Crystal	Space group	System	Theory	Result
Ni2PO5	Fddd	S substituting for P, 1 in 4	DFT (PBEsol)	substitutional energy 3.4 eV
Ga6In2CdZn3Sr3	No. 5	-	PET-MAD-S 1.6 (machine-learned potential)	volume per atom 22 Å³/atom
Al2B2P3Sb(11-20) surface	No. 160	3.7 Å film	DFT (PBEsol)	CBM depth below vacuum 4.4 eV
Ni3CoGeSi3	No. 146	-	DFT (PBEsol)	density of electronic states g(E) within roughly 0.4 eV on either side of the Fermi level 0.369 states/eV per atom